Task: estimate the GGA-PBEsol result for the band of the symmetric Al-C stretch of CH3 bonded to Al (one mode per cell) at the reacting site after the step O-SiMe3* + AlMe3 → O-AlMe2* + SiMe4 (earlier: SiMe3(NMe2) binds at O-H and loses NMe2 as HNMe2) on SiO<sub>2</sub>(101) (α-cristobalite, 4.9 single silanols/nm²) (1.6 nm² surface cell) (remark: such values missed their lab check in r2SCAN+rVV10; the product may have lower forms; less sure, as it couples to atoms that were held).
Answer: band position (harmonic approximation) 531 1/cm

Task: estimate the rev-vdW-DF2 result for the band of the Al-O stretch of OH bonded to Al (mixed with the motion of the slab's own bonds; bend of OH bonded to Al; the lower in wavenumber of 2 such; one mode per cell) at the reacting site before the step O-H* + HfCl4 → O-HfCl3* + HCl on amorphous Al2O3 with 7.2 OH per nm² (1.1 nm² cell) (remark: such values missed their lab check in r2SCAN+rVV10; one small patch, and a learned potential made the glass; other bonds also changed, which the equation doesn't show; less sure, as it couples to atoms that were held).
Answer: band position (harmonic approximation) 768 1/cm